According to r2SCAN+D3(BJ), a two-dimensional (2D) nanosheet of AsS4Ti in P2/m, no. 10 (1L) has a mean nearest-neighbor separation of 2.430 Å, a separation of the outermost nuclei along the surface normal of 2.791 Å, a lattice parameter a of 3.404 Å and a unit-cell edge length b of 6.098 Å.
According to SOGGA11, Al4C4SiV7 in P-3m1, no. 164 (intermediate pair configuration) has a density of states N(E) averaged over approximately E_F ± 0.4 eV of 0.608 states/eV per atom.
According to r2SCAN+rVV10, the (001) facet of CoNi4 in I4/m, no. 87 (film 3.5 angstroms in thickness) has a work function Φ of 5.0 eV.
At the HSE12s level, Mo6SbAs in Pm-3 (remark: doubtful: it includes the strain energy of another functional's geometry) shows a mixing enthalpy with respect to Pm-3n Mo3As and Pm-3n Mo3Sb of 24.62 meV per atom.
According to SevenNet-l3i5+D3(BJ) (machine-learned potential), a neutral indium vacancy (V_In) (site 1 of 2) in AlGaInSb3 in Pm, no. 6 (pure-element reservoirs, 48-atom supercell) has a formation enthalpy of 0.6 eV.
At the EAM (force field) level, TaPt in Pmma shows a cell volume per atom of 17 Å3/atom.
At the optPBE-vdW level, a neutral hafnium vacancy (V_Hf) (site 2 of 2) in Hf3Si in I4/mmm, no. 139 (calculated in a cell of 36 atoms) shows a density of states N(E) averaged over approximately E_F ± 0.4 eV of 0.873 states/eV per atom.
At the r2SCAN+D3(BJ) level, a neutral niobium vacancy (V_Nb) (next to 1 Pd and 7 Ta) in Nb6PdTa5 in Immm, no. 71 (pure-element reservoirs, 24-atom supercell) shows a formation enthalpy of 3.6 eV.
According to GGA-PBEsol, the (100) facet of AsBiSr3 in Pmmn, no. 59 (film 9.6 angstroms in thickness) has an ionisation energy of 3.9 eV.
According to r2SCAN+D4, Li3PSe4 in I-42m, no. 121 has a strong-absorption onset (α = 10 μm⁻¹) of 3.140 eV, a R(589 nm) of 18.02 %, a refractive index at 589 nm of 2.476, an imaginary part of the refractive index at 589 nm of 0.000, a refractive index at 193 nm of 2.419 and an imaginary part of the refractive index at 193 nm of 0.655.
At the MS1 level, Ni2B in Pnma (remark: doubtful: it includes the strain energy of another functional's geometry) shows a formation energy per atom of -0.2 eV atom⁻¹. In the lab, Ni2B (tetragonal, I4/mcm) shows a formation enthalpy of -63.8 kJ/mol (298 K).
At the r²SCAN level, substitutional germanium on the gallium site (Ge_Ga) (4-fold site) in FeGa4Sr in Pmma, no. 51 (site fraction 1/16) (remark: doubtful: a label or description may not fit the structure that was computed) shows an energy of substitution of 0.3 eV.
According to HSE06+D3(BJ), a neutral yttrium vacancy (V_Y) in CI2Y2 in P-3m1, no. 164 (calculated in a cell of 45 atoms) (remark: doubtful) has a calculated largest spacing between adjacent energy levels near the Fermi level of 0.617 eV.
According to r2SCAN+SOC, CdIr7V8 in I4mm, no. 107 (intermediate pair configuration) has a density of states N(E) averaged over approximately E_F ± 0.4 eV of 0.909 states/eV per atom.
According to r2SCAN+rVV10, substitutional aluminum on the tin site (Al_Sn) (site 2 of 3) in CaNb6Sn6 in P6/mmm, no. 191 (site fraction 1/18) has an energy of substitution of 0.6 eV.
At the r²SCAN level, substitutional mercury on the zinc site (Hg_Zn) in Co2ZnZr in P4/mmm, no. 123 (site fraction 1/8) shows an energy of substitution of 0.9 eV.